DFT results

Ni4Pt7 (P-1) was studied in r2SCAN meta-GGA, where its energy of the cheapest swap of two unlike atoms equals -0.03 eV.
A substitutional Be impurity at the B site in BaB5C2N2H3 (Cm) was studied in the study of a defect (r2SCAN, against HSE06's band edges), where its dopant's formation energy in mid-gap equals 1.04 eV.